r2SCAN+rVV10 with HSE06 band edges run on VNbCu6Te8 (#111), substitutional nitrogen on the tellurium site, 4n site at (0.25, 0.25, 0.37), growth conditions most favorable to the defect finished: formation energy with Fermi level at valence band top (charge 0) = 2.65 eV, formation energy with Fermi level at valence band top (charge -1) = 2.75 eV
r2SCAN with HSE06 band edges run on NaNdTiO4 (P4/nmm), Nd vacancy, in the growth that favours it most (remark: The perfect crystal gains by a distortion that a defect or a carrier set off in another calculation, so it is probably unstable at 0 K, and these numbers are for the undistorted form) finished: formation energy with Fermi level in mid gap = 2.77 eV
r²SCAN run on PrCo2P2 (I4/mmm), (001) surface, ending in half a plane of Pr over P finished: surface energy = 1.25 J/m²
r2SCAN+rVV10 run on C20H28N8Na2NiO6 (#2), (101) face, 2 H termination above C2NH2 (out of C4ONH5), NH2, C, H, C, NH2, C2OH3 (out of C4ONH5), C2N, C2OH and O, from the bulk band edges finished: electron affinity = 1.74 eV